- Ti2VC2Si [P3m1, #156]: PET-MAD-S 1.6 (machine-learned potential) volume per atom 11.5 Å3/atom
- CaLaRu2Sn2 [P4mm], +3% biaxial strain in the (001) plane: r2SCAN volume per atom 25.6 Å3/atom
- NaAgPo [P4/nmm, #129]: rSCAN (remark: doubtful: the gap is so narrow that the bands may be crossed or inverted) calculated min. direct gap 0.051 eV
- AuPS2 [Pm, #6]: HSE06+D3 lowest q = 0 optical phonon frequency ν_opt (minus sign if imaginary) 104.7 cm-1
- Ag5Li [Pmmm, #47]: AM05 (remark: doubtful: it includes the strain energy of another functional's geometry) formation energy -0.06 eV per atom
- H4SnP2F2 [C2/m, #12]: rVV10 volume per atom 14.6 Å3/atom
- Ca2Cu4SeS3 [Cm, #8]: HSE06 highest phonon frequency at q = 0 for the cell used in the calculation 288.3 cm-1, mixing energy relative to CaCu2S2 and CaCu2Se2 in the P-3m1 structure 5.788 meV atom⁻¹
- Mo4W5 [P-3m1, #164]: HSE06 calculated energy band gap 0.00 eV
- ZnO [P4_2/mmc, #131]: PBEsol (remark: doubtful) lowest q = 0 optical phonon frequency ν_opt (minus sign if imaginary) 26.84 cm-1
- MgSi2 [R-3m, #166]: r2SCAN K_0 71 GPa
- AgZnAsSe4 [I-4]: HSE06 calculated energy band gap 1.74 eV
- MgLu2GeO6 [R3]: r2SCAN+D3(BJ)-ATM (remark: doubtful) reciprocal of the direction-averaged inverse hole effective mass 2.172 m_e
- ScAlN2 [P3m1, #156], -1% biaxial strain in the (11-20) plane: OFR2 calculated energy band gap 3.32 eV
- AgSn2 [P6_3/mmc, #194]: optB88-vdW volume per atom 25.1 Å3/atom
- YSc2InN4 [Cmmm, #65], +1% biaxial strain in the (001) plane, other dimensions held: sX-LDA calculated min. direct gap 1.617 eV, E_strain 3.520 meV atom⁻¹, mean biaxial stress (tension positive) 5.005 GPa
- YAlN2 [P3m1, #156], +3% uniaxial strain along [1-100]: PET-OMat-S (machine-learned potential) volume per atom 14.6 Å3/atom
- Hf8Co2MgAg [I4/mmm, #139]: PBEsol+SOC magnetic moment per atom 0.08 μB per atom
- MgSnPbTe3 [Imm2]: PBEsol formation energy -0.48 eV per atom
- Li2InAlSe2S2 [C2, #5]: vdW-DF2 formation energy -1.28 eV per atom
- AlP [P4_2/mnm, #136], -3% uniaxial strain along [001]: GW (G0W0@r2SCAN) calculated energy band gap 2.79 eV [measured: unstrained AlP (zincblende, F-43m): band gap 2.4 eV (indirect)]
- InGa2B2As5 [R3m], at 1.5 GPa: HSE06 volume per atom 19.7 Å3/atom
- Ti2V2CN3 [Imm2, #44]: HSE06 N(E) within ~0.2 eV of E_F 0.426 states/eV per atom
- La2AsTe [R-3m]: PET-OMat-S (machine-learned potential) lowest q = 0 optical phonon frequency ν_opt (minus sign if imaginary) 95.17 cm-1
- Li2AgPSe2S2 [Fmm2, #42]: r2SCAN mean high-frequency relative permittivity 5.360, long-wavelength refractive index n_∞ averaged over polarisation directions 2.315